Relaxed structures from a DFT study of interstitial O near the interface of orthorhombic Hf0.5Zr0.5O2(100) on amorphous SiO2

They can include metastable forms and reference structures, such as a clean host or a free molecule. Learned potentials proposed many of the starting structures, and made any amorphous part.

A periodic cell (Hf25O175Si37Zr25, charge -2), relaxed in HSE06:
262
Lattice="11.3069 0 0 0.0483 11.343 0 0 0 25.8547" pbc="T T T"
O 8.645 5.9 0.019
O 9.685 7.99 0.057
O 11.21 10.254 0.073
O 6.741 1.079 0.171
O 9.294 1.887 0.287
O 2.858 5.996 0.25
O 4.961 7.66 0.316
O 7.267 8.844 0.306
O 0.324 6.771 0.376
O 2.46 10.914 0.41
O 4.875 4.116 0.461
Zr 2.424 1.837 0.969
Zr 9.113 4.121 0.983
Hf 1.079 4.957 0.966
Hf 3.566 9.278 1.077
Zr 11.303 8.599 1.225
Zr 4.657 5.833 1.33
Zr 6.835 10.709 1.272
Hf 10.458 0.609 1.45
Hf 5.928 2.78 1.4
Hf 8.237 7.399 1.442
O 4.254 1.603 1.804
O 8.79 10.74 1.765
O 10.908 3.693 1.874
O 6.602 6.186 1.902
O 1.86 8.458 1.928
O 5.354 10.098 2.436
O 0.937 1.097 2.485
O 7.709 3.328 2.475
O 2.029 3.423 2.467
O 8.903 5.613 2.623
O 9.929 7.929 2.596
O 3.269 5.602 2.737
O 4.156 7.947 2.706
O 11.033 10.239 2.712
O 6.492 1.035 2.761
O 5.319 4.022 3.049
O 0.734 6.134 2.978
O 7.512 8.66 3.015
O 9.801 1.622 3.128
O 3.03 10.752 3.066
Zr 4.609 0.51 3.632
Zr 0.277 2.85 3.638
Zr 7.074 5.119 3.686
Zr 2.435 7.33 3.652
Zr 9.279 9.695 3.749
Hf 7.964 1.817 4.048
Hf 10.328 6.301 4.045
Hf 5.666 8.599 3.991
Hf 1.266 10.888 4.004
Hf 3.45 4.08 4.06
O 3.528 1.989 4.491
O 10.367 4.244 4.548
O 5.852 6.541 4.502
O 1.27 8.804 4.532
O 8.116 11.104 4.547
O 0.53 1.289 5.053
O 7.323 3.566 5.092
O 9.595 8.1 5.084
O 5.084 10.352 5.055
O 2.772 5.823 5.166
O 8.501 5.827 5.245
O 1.706 3.551 5.258
O 3.973 8.084 5.293
O 10.735 10.384 5.292
O 6.22 1.299 5.362
O 4.711 4.269 5.741
O 0.209 6.539 5.743
O 6.987 8.831 5.696
O 2.49 11.095 5.738
O 9.197 2.03 5.773
Zr 2.332 1.801 6.31
Zr 9.134 4.088 6.324
Zr 4.599 6.354 6.314
Zr 0.098 8.639 6.297
Zr 6.878 10.894 6.312
Hf 10.388 0.64 6.636
Hf 8.147 7.433 6.614
Hf 3.671 9.688 6.637
Hf 5.884 2.885 6.691
Hf 1.39 5.143 6.688
O 6.455 6.243 7.126
O 1.947 8.573 7.15
O 4.156 1.754 7.208
O 10.97 3.992 7.191
O 8.7 10.849 7.192
O 0.851 1.144 7.618
O 7.655 3.444 7.738
O 3.176 5.671 7.721
O 9.921 7.965 7.662
O 5.431 10.248 7.676
O 11.055 10.231 7.843
O 8.804 5.7 7.858
O 4.297 7.994 7.879
O 6.542 1.176 7.999
O 2.012 3.408 7.958
O 7.551 8.58 8.331
O 9.8 1.775 8.431
O 5.273 3.969 8.436
O 0.788 6.282 8.36
O 3.093 10.837 8.384
Zr 6.975 5.23 8.938
Zr 2.531 7.445 8.906
Zr 9.247 9.748 8.909
Zr 4.77 0.652 8.988
Zr 0.205 2.899 8.975
Hf 10.241 6.432 9.208
Hf 1.245 10.84 9.169
Hf 5.737 8.717 9.306
Hf 7.963 1.94 9.375
Hf 3.455 4.053 9.377
O 5.735 6.623 9.681
O 1.237 8.786 9.656
O 10.349 4.369 9.841
O 3.561 1.983 10.004
O 8.318 11.29 9.962
O 0.652 1.235 10.129
O 9.645 8.173 10.247
O 2.763 5.842 10.275
O 5.184 10.479 10.265
O 7.343 3.72 10.419
O 8.451 5.99 10.406
O 10.742 10.395 10.374
O 3.935 8.209 10.53
O 6.225 1.468 10.645
O 1.643 3.558 10.644
O 7.071 8.985 10.932
O 0.04 6.564 11.032
O 9.2 2.224 11.15
O 4.707 4.326 11.056
O 2.285 10.869 11.112
Zr 2.2 1.575 11.54
Zr 9.071 4.296 11.518
Zr 4.493 6.421 11.464
Zr 0.168 8.684 11.474
Hf 10.045 0.431 11.693
Zr 6.783 10.981 11.694
Hf 1.268 5.282 11.89
Hf 8.281 7.586 11.863
Hf 5.932 3.057 12.148
O 6.421 6.439 12.135
O 1.881 8.248 12.246
Hf 3.406 9.529 12.286
O 10.895 4.005 12.544
O 0.306 1.508 12.632
O 8.499 11.149 12.587
O 3.057 5.824 12.849
O 3.516 0.986 12.934
O 9.941 8.213 12.905
O 11.021 10.341 12.938
O 8.798 5.829 12.973
O 5.221 10.401 13.063
O 6.112 1.276 13.154
O 7.489 3.84 13.218
O 4.656 7.778 13.16
O 1.919 3.292 13.289
Si 0.306 2.888 13.462
O 7.327 8.326 13.524
O 4.543 3.419 13.568
Si 6.143 7.279 13.576
Si 4.819 0.496 13.789
O 0.859 5.875 13.791
Si 10.413 9.301 14.059
O 2.783 9.874 14.129
Si 7.844 5.186 14.16
Si 2.337 6.133 14.349
Si 3.196 3.499 14.422
O 6.498 6.035 14.572
O 0.425 8.737 14.775
O 11.057 2.678 14.905
O 2.925 4.883 15.192
O 2.623 7.463 15.181
Si 1.977 8.956 15.175
O 9.327 9.681 15.163
O 4.739 0.611 15.397
O 2.866 2.309 15.457
O 8.746 5.034 15.455
O 0.459 0.371 16.071
Si 11.074 1.806 16.283
Si 4.098 1.774 16.377
O 9.58 7.415 16.378
O 5.052 3.065 16.495
O 9.532 1.581 16.667
Si 9.319 9.001 16.69
O 1.948 9.628 16.651
Si 9.339 5.864 16.759
O 10.739 5.096 17.103
O 7.465 3.069 17.24
Si 0.7 10.521 17.182
O 0.517 2.731 17.366
O 10.678 9.632 17.355
O 8.043 9.339 17.552
Si 6.014 3.591 17.727
O 3.632 1.335 17.861
Si 8.647 2.216 17.878
O 6.445 7.471 17.885
O 5.948 5.123 18.023
O 8.459 5.678 18.039
Si 11.005 3.898 18.157
O 1.009 11.266 18.585
O 7.989 1.051 18.737
O 9.671 3.165 18.714
Si 7.09 6.226 18.798
Si 7.064 8.708 18.888
O 5.518 2.697 19
Si 4.218 1.821 19.323
O 0.589 4.402 19.379
O 5.448 9.107 19.403
O 1.284 6.954 19.775
O 7.723 7.498 19.788
Si 8.373 0.035 19.935
O 7.648 10.024 19.87
O 10.033 11.291 19.905
Si 0.258 10.934 19.986
O 4.634 0.523 20.163
O 7.142 5.17 20.17
O 0.445 9.364 20.194
O 3.215 2.646 20.326
Si 1.146 5.475 20.406
O 3.017 8.855 20.541
Si 1.521 8.29 20.663
Si 4.65 8.865 20.736
O 2.613 5.086 20.91
O 0.878 0.41 21.206
O 8.071 0.835 21.315
O 5.018 4.215 21.321
Si 3.496 3.851 21.404
Si 6.551 4.65 21.517
O 5.006 7.473 21.499
O 0.205 5.532 21.731
Si 4.659 0.225 21.751
O 4.962 9.996 21.89
O 7.318 3.312 22.052
O 1.071 7.959 22.198
Si 7.266 1.736 22.331
O 3.225 0.575 22.391
O 5.753 1.165 22.491
Si 1.64 0.642 22.582
O 6.489 5.73 22.761
Si 0.461 6.63 22.885
Si 5.463 6.956 22.936
O 3.2 3.634 23.002
O 1.255 2.074 23.247
O 10.409 6.77 23.745
O 1.272 10.878 23.716
O 8.047 1.536 23.765
O 4.151 6.574 23.821
O 6.197 8.132 23.824
O 1.615 6.208 23.933
Si 2.411 2.82 24.136
Si 2.846 6.903 24.725
O 3.254 1.739 24.99
O 2.69 8.438 25.22
Si 7.915 1.941 25.277
Si 10.186 6.445 25.317
Si 5.894 8.652 25.289
Si 1.159 11.086 25.29
O 1.83 3.566 25.522
O 10.671 4.793 25.57
O 7.43 3.427 25.717
O 5.227 10.086 25.663
O 0.594 1.201 25.829

A periodic cell (Hf25O175Si37Zr25, charge +1, net moment 1 μB), relaxed in HSE06:
262
Lattice="11.3069 0 0 0.0483 11.343 0 0 0 25.8547" pbc="T T T"
O 8.589 5.868 0.039
O 9.635 7.965 0.046
O 11.178 10.248 0.046
O 6.712 1.049 0.181
O 2.804 5.995 0.239
O 9.272 1.867 0.295
O 4.9 7.654 0.293
O 7.222 8.828 0.298
O 4.846 4.107 0.444
O 0.276 6.75 0.356
O 2.424 10.923 0.391
Zr 2.397 1.83 0.94
Zr 9.077 4.088 0.989
Hf 1.039 4.941 0.967
Hf 3.521 9.297 1.102
Zr 11.269 8.588 1.194
Zr 4.62 5.827 1.309
Zr 6.816 10.687 1.292
Hf 10.444 0.595 1.447
Hf 5.891 2.765 1.388
Hf 8.197 7.387 1.445
O 4.22 1.586 1.789
O 8.773 10.727 1.768
O 10.877 3.673 1.877
O 6.554 6.189 1.908
O 1.82 8.442 1.921
O 5.326 10.083 2.445
O 0.924 1.085 2.473
O 7.676 3.308 2.464
O 2.006 3.41 2.452
O 8.865 5.599 2.627
O 9.904 7.917 2.582
O 3.246 5.589 2.72
O 4.124 7.939 2.706
O 11.021 10.223 2.695
O 6.461 1.019 2.764
O 5.294 4.002 3.04
O 0.708 6.112 2.961
O 7.484 8.665 3.008
O 3.009 10.722 3.035
O 9.783 1.605 3.129
Zr 4.583 0.494 3.619
Zr 0.258 2.835 3.628
Zr 2.404 7.313 3.634
Zr 7.043 5.103 3.675
Zr 9.263 9.687 3.731
Hf 7.944 1.803 4.038
Hf 3.43 4.067 4.04
Hf 10.303 6.29 4.028
Hf 5.639 8.586 3.988
Hf 1.248 10.875 3.987
O 3.512 1.975 4.488
O 10.355 4.236 4.549
O 5.836 6.533 4.505
O 1.259 8.798 4.528
O 8.098 11.093 4.551
O 0.521 1.276 5.05
O 7.309 3.555 5.087
O 2.76 5.81 5.15
O 9.579 8.092 5.073
O 5.068 10.348 5.065
O 8.482 5.819 5.245
O 1.691 3.538 5.253
O 3.958 8.075 5.297
O 10.717 10.378 5.277
O 6.206 1.291 5.367
O 4.698 4.258 5.731
O 0.198 6.535 5.725
O 6.967 8.825 5.703
O 2.484 11.086 5.724
O 9.184 2.025 5.77
Zr 2.331 1.789 6.29
Zr 9.124 4.08 6.303
Zr 4.594 6.339 6.288
Zr 0.088 8.63 6.27
Zr 6.865 10.886 6.296
Hf 10.383 0.637 6.609
Hf 8.138 7.425 6.593
Hf 3.667 9.682 6.627
Hf 5.877 2.884 6.677
Hf 1.378 5.134 6.657
O 6.447 6.242 7.129
O 4.148 1.762 7.229
O 10.955 3.999 7.198
O 1.936 8.58 7.153
O 8.689 10.859 7.193
O 0.842 1.145 7.616
O 7.646 3.446 7.737
O 3.163 5.664 7.701
O 9.906 7.967 7.653
O 5.432 10.247 7.718
O 11.053 10.222 7.824
O 8.802 5.699 7.862
O 4.295 7.991 7.881
O 6.528 1.176 8.005
O 2 3.409 7.956
O 0.783 6.297 8.337
O 7.546 8.58 8.338
O 9.795 1.782 8.433
O 5.276 3.992 8.43
O 3.096 10.855 8.364
Zr 6.971 5.237 8.914
Zr 2.524 7.428 8.86
Zr 9.234 9.753 8.867
Zr 4.758 0.651 8.98
Zr 0.193 2.913 8.955
Hf 1.242 10.879 9.12
Hf 10.245 6.436 9.184
Hf 7.954 1.95 9.347
Hf 3.454 4.059 9.341
Hf 5.736 8.723 9.292
O 5.748 6.652 9.689
O 1.297 8.816 9.688
O 10.388 4.406 9.875
O 3.574 1.998 10.003
O 8.318 11.299 9.974
O 0.629 1.249 10.135
O 9.668 8.181 10.237
O 2.778 5.841 10.255
O 10.739 10.406 10.331
O 7.341 3.728 10.419
O 8.469 5.998 10.413
O 5.09 10.465 10.374
O 3.912 8.212 10.527
O 6.231 1.46 10.64
O 1.651 3.553 10.641
O 7.072 9.01 10.933
O 0.149 6.644 11.007
O 2.313 10.926 11.033
O 9.198 2.244 11.142
O 4.712 4.338 11.05
Zr 4.515 6.419 11.445
Zr 0.154 8.742 11.385
Zr 2.205 1.597 11.514
Zr 9.067 4.307 11.517
Hf 10.071 0.475 11.64
Zr 6.854 11.007 11.695
Hf 8.286 7.591 11.832
Hf 1.266 5.266 11.851
Hf 5.943 3.071 12.102
O 6.449 6.425 12.14
Hf 3.615 9.676 12.056
O 1.988 8.437 12.338
O 10.892 4.021 12.544
O 0.305 1.514 12.639
O 8.567 11.154 12.594
O 3.042 5.859 12.806
O 9.971 8.22 12.842
O 3.549 0.933 12.9
O 11.102 10.34 12.865
O 8.822 5.847 13.001
O 6.168 1.306 13.147
O 4.69 7.807 13.113
O 5.282 10.419 13.122
O 7.474 3.867 13.219
O 1.911 3.298 13.288
Si 0.295 2.899 13.454
Si 6.162 7.303 13.548
O 7.361 8.334 13.515
O 4.535 3.392 13.551
Si 4.872 0.546 13.777
O 0.86 5.905 13.764
O 2.667 9.824 13.895
Si 10.459 9.314 13.952
Si 7.831 5.208 14.146
Si 2.341 6.149 14.306
Si 3.189 3.517 14.393
O 6.505 6.083 14.594
O 0.404 8.709 14.762
O 11.026 2.705 14.899
O 2.648 7.479 15.149
Si 1.971 8.944 15.071
O 9.376 9.695 15.066
O 2.946 4.912 15.156
O 4.77 0.693 15.391
O 2.856 2.351 15.465
O 8.68 5.023 15.498
O 0.418 0.381 16.041
Si 11.025 1.811 16.252
O 9.522 7.393 16.348
Si 4.099 1.836 16.363
O 5.019 3.176 16.509
Si 9.501 8.993 16.53
O 2.037 9.722 16.502
O 9.475 1.585 16.644
Si 9.351 5.835 16.741
O 10.72 5.068 17.132
Si 0.775 10.542 17.122
O 7.452 3.159 17.271
O 10.812 9.549 17.276
O 0.471 2.689 17.372
O 6.944 9.31 17.412
O 8.351 9.595 17.535
Si 5.987 3.634 17.724
O 3.677 1.381 17.858
Si 8.603 2.212 17.857
O 6.004 5.21 18.112
O 8.513 5.774 18.099
Si 10.985 3.85 18.178
O 0.999 11.235 18.567
O 7.879 1.049 18.691
O 9.62 3.144 18.718
O 5.514 2.794 19.017
Si 7.197 5.917 18.991
Si 6.662 9.001 19.033
Si 4.232 1.865 19.327
O 7.063 7.476 19.325
O 0.557 4.33 19.409
O 5.085 9.077 19.377
O 1.102 6.905 19.79
O 9.932 11.255 19.795
Si 8.298 0.091 19.92
O 7.492 10.059 19.933
Si 0.178 10.928 19.944
O 0.283 9.349 20.138
O 4.7 0.572 20.152
O 3.237 2.687 20.323
O 7.358 5.134 20.39
Si 1.074 5.424 20.44
O 2.797 8.777 20.642
Si 1.278 8.241 20.687
Si 4.392 8.818 20.822
O 2.575 5.113 20.9
O 0.742 0.409 21.184
O 5.008 4.348 21.23
O 8.008 0.877 21.288
Si 3.49 3.901 21.401
O 4.958 7.465 21.495
Si 4.584 0.234 21.737
Si 6.518 4.628 21.671
O 0.144 5.441 21.766
O 4.826 9.989 21.851
O 7.189 3.265 22.195
O 0.781 7.946 22.192
O 3.127 0.599 22.268
Si 7.206 1.673 22.409
Si 1.55 0.678 22.546
O 5.706 1.075 22.54
O 6.435 5.768 22.824
Si 0.333 6.57 22.911
O 3.239 3.636 22.986
Si 5.377 6.982 22.978
O 1.229 2.133 23.181
O 10.275 6.673 23.745
O 1.226 10.915 23.684
O 8.032 1.439 23.787
O 4.056 6.59 23.803
O 6.108 8.183 23.807
O 1.547 6.238 23.908
Si 2.392 2.833 24.112
Si 2.76 6.925 24.741
O 3.213 1.721 24.938
O 2.615 8.459 25.22
Si 7.893 1.899 25.297
Si 10.119 6.406 25.336
Si 5.838 8.665 25.303
Si 1.124 11.089 25.27
O 1.813 3.573 25.493
O 10.626 4.764 25.58
O 7.402 3.392 25.692
O 5.178 10.095 25.683
O 0.561 1.205 25.809
